First-principles data

According to HSE06 ΔSCF on r²SCAN+rVV10 geometries, a Cl atom (in BCl2; bonded to B, and to Zn of the surface) of reacted BCl3 (split into BCl2 (on O and Zn) and Cl (on Zn)) on pristine wurtzite ZnO(10$\bar{1}$0) (coverage 0.75 × 10¹⁴ cm⁻²) (remark: not checked against measurements; other products may be lower) has a Cl 2p3/2 core-level shift (CLS) from the line of Cl bound to B in gas-phase BCl$_3$ of -0.82 eV.
According to r²SCAN ΔSCF on r²SCAN+rVV10 geometries, a Cl atom (bonded to Ta; Cl-Ta 2.25 Å) of intact adsorbed TaCl5 on buckled-dimer Si$_{0.5}$Ge$_{0.5}$(100)p(2×2) surface without adsorbates (coverage 0.82 × 10¹⁴ cm⁻²) (remark: not checked against measurements; one random arrangement of the alloy; partly dissociated, with a bond stretched by over 18%; less sure, as electrons probably drifted into a level that the hole pulls down) has a Cl 2p3/2 core-electron binding-energy shift relative to molecular TaCl$_5$ in the gas phase, Cl bound to Ta, mean over 5 atoms of -1.28 eV and a ΔE$_{FS}$(Cl 2p3/2) relative to the mean over 5 Cl atoms bonded to Ta in gaseous TaCl$_5$ of -1.75 eV.
At the PBEsol ΔSCF on r²SCAN+rVV10 geometries level, a Cl atom (bonded to W; Cl-W 2.26 Å) of intact adsorbed WOCl4 on Ir(111), with a quarter layer of O in fcc hollows (2×2) (coverage 0.98 per nm²) (remark: not checked against measurements; partly dissociated, with a bond stretched by over 18%; at best metastable, as a reacted form is lower; a bond of the surface opens) shows a ΔBE(Cl 2p3/2) vs. Cl bonded to W in WOCl$_4$(g) (adsorbate-free surface work function Φ added) of -2.04 eV.
At the RPBE ΔSCF on r²SCAN+rVV10 geometries level, a Cl atom (bonded to Mo) of intact adsorbed MoCl5 on TaN(100) (cubic, clean, distorted) (coverage 0.65 × 10¹⁴ cm⁻²) (remark: not checked against measurements; the thin slab distorts; the surface is metastable, as it has a lower form; may be in another magnetic state; the slab is probably too thin, so it may be 0.4 eV off) shows a ΔBE(Cl 2p3/2) vs. Cl bonded to H in HCl(g) (adsorbate-free surface work function Φ added) of -6.76 eV.